Calculated properties

## CsTlZn2Sb2(11-20) surface (space group P-3m1), 9.0 Å film
vdW-DF3-opt1 results
remark: doubtful: it includes the strain energy of another functional's geometry
surface energy: 0.43 J/m2

## NbW5Ga2 (space group P-4m2)
r2SCAN results
density of states within about 0.4 eV of the Fermi level: 0.310 states/eV per atom
energy of mixing from W3Ga and Nb3Ga in the Pm-3n structure: -30.27 meV/atom